Computed values

crystal & system & theory & remark & result \\
\hline
B solute at the Rh Σ5(210)[001] STGB (fcc) & interstitial, 1.24 solute atoms per nm² & PBEsol + Landauer transport & the same calculation in r2SCAN missed its lab check on pure metals' clean boundaries; may not be converged & increase in resistance-area product over the clean boundary 0.011 fΩ m²; AR 0.328 fΩ m²; 1 − T̄ (T̄ = mean electron transmission probability) 43.4 %; Landauer conductance per unit area 1.323 ×10¹⁵ S/m² \\
Cu at the Σ5 (210)[001] symmetric tilt grain boundary in bcc Mo & substituting for Mo, 1.13 solute atoms per nm² & PBEsol + Landauer transport & the same calculation in r2SCAN missed its lab check on pure metals' clean boundaries; may not be converged & increase in resistance-area product over the clean boundary -0.034 fΩ m²; AR 0.874 fΩ m²; 1 − T̄ (T̄ = mean electron transmission probability) 52.3 %; Landauer conductance per unit area 0.5979 ×10¹⁵ S/m² \\
Si at the Σ5 (210)[001] symmetric tilt grain boundary in fcc Ir & substituting for Ir, 3.03 solute atoms per nm² & LAK + Landauer transport & the same calculation in r2SCAN missed its lab check on pure metals' clean boundaries; may not be converged & increase in resistance-area product over the clean boundary 0.301 fΩ m²; AR 0.786 fΩ m²; 1 − T̄ (T̄ = mean electron transmission probability) 61.3 %; Landauer conductance per unit area 0.7804 ×10¹⁵ S/m² \\
Ta at the Σ7 (0001) twist grain boundary in hcp Ru & substituting for Ru, 2.26 solute atoms per nm² & r2SCAN + Landauer transport & this method missed its lab check on pure metals' clean boundaries; the solute changed the boundary's structure; may not be converged & increase in resistance-area product over the clean boundary 0.080 fΩ m²; AR 0.708 fΩ m²; 1 − T̄ (T̄ = mean electron transmission probability) 54.4 %; Landauer conductance per unit area 0.7689 ×10¹⁵ S/m² \\
H solute at the Cu Σ5(210)[001] STGB (fcc) & interstitial, 3.5 solute atoms per nm² & LAK + Landauer transport & the same calculation in r2SCAN missed its lab check on pure metals' clean boundaries & increase in resistance-area product over the clean boundary 0.090 fΩ m²; AR 0.236 fΩ m²; 1 − T̄ (T̄ = mean electron transmission probability) 21.4 %; Landauer conductance per unit area 0.9070 ×10¹⁵ S/m² \\
sulfur on the Al sublattice at the Σ3 (112)[1-10] symmetric tilt grain boundary in RuAl with the CsCl structure & 2.29 solute atoms per nm² & PBEsol + Landauer transport & the same calculation in r2SCAN missed its lab check on pure metals' clean boundaries; may not be converged & increase in resistance-area product over the clean boundary 0.149 fΩ m²; AR 0.771 fΩ m²; 1 − T̄ (T̄ = mean electron transmission probability) 51.3 %; Landauer conductance per unit area 0.6657 ×10¹⁵ S/m² \\
Mn replacing Ni at a (110) twin boundary in NiSi (MnP-type) & 1.47 solute atoms per nm² & r2SCAN + Landauer transport & this method missed its lab check on pure metals' clean boundaries; the functionals differ widely on the added resistance; what a magnetic solute adds depends strongly on the functional; the functionals differ on the solute's moment; may not be converged & increase in resistance-area product over the clean boundary 0.14 fΩ m²; AR 1.31 fΩ m²; 1 − T̄ (T̄ = mean electron transmission probability) 44.2 %; Landauer conductance per unit area 0.3377 ×10¹⁵ S/m² \\
interstitial H at the (113) twin boundary of C54-TiSi₂ & 2.79 solute atoms per nm², with a the shortest axis and c the longest & r2SCAN + Landauer transport & this method missed its lab check on pure metals' clean boundaries; may not be converged & increase in resistance-area product over the clean boundary 0.21 fΩ m²; AR 1.88 fΩ m²; 1 − T̄ (T̄ = mean electron transmission probability) 53.0 %; Landauer conductance per unit area 0.2820 ×10¹⁵ S/m² \\
O interstitial at the asymmetric Σ27 (1 -4 1)/(-11 -4 5) grain boundary in bcc W (θ = 35.4°) & site ranked 3 of 88 from the most stable by a learned potential, 0.78 solute atoms per nm² & LAK + Landauer transport & the same calculation in r2SCAN missed its lab check on pure metals' clean boundaries & increase in resistance-area product over the clean boundary 0.096 fΩ m²; AR 1.75 fΩ m²; mean electron reflection probability for incidence from the (1 -4 1) grain 57.6 %; mean electron reflection probability for incidence from the (-11 -4 5) grain 55.9 %; Landauer conductance per unit area 0.3240 ×10¹⁵ S/m² \\
interstitial F at the Σ9 (221)[1-10] symmetric tilt grain boundary in fluorite CoSi2 & 0.79 solute atoms per nm² & PBEsol + Landauer transport & the same calculation in r2SCAN missed its lab check on pure metals' clean boundaries; the solute changed the boundary's structure; may not be converged & increase in resistance-area product over the clean boundary 0.34 fΩ m²; AR 2.24 fΩ m²; 1 − T̄ (T̄ = mean electron transmission probability) 64.7 %; Landauer conductance per unit area 0.2891 ×10¹⁵ S/m² \\
tin on the Ni sublattice at the Σ3 (112)[1-10] symmetric tilt grain boundary in NiAl with the CsCl structure & 2.49 solute atoms per nm² & PBEsol + Landauer transport & the same calculation in r2SCAN missed its lab check on pure metals' clean boundaries; the solute changed the boundary's structure; may not be converged & increase in resistance-area product over the clean boundary 0.136 fΩ m²; AR 0.417 fΩ m²; 1 − T̄ (T̄ = mean electron transmission probability) 30.4 %; Landauer conductance per unit area 0.7304 ×10¹⁵ S/m² \\